DFT results

- MnV3O6 in P1, No. 1: r2SCAN+U largest atomic magnetic moment 4.08 μB, J_s 0.00 T, energy of the lowest non-ferromagnetic order relative to the ferromagnetic state -12 meV per magnetic atom
- Na2Sr2MnTe4 in P42/mmc, No. 131: r2SCAN largest atomic magnetic moment 4.24 μB, J_s 0.00 T, energy of the lowest non-ferromagnetic order relative to the ferromagnetic state -164 meV per magnetic atom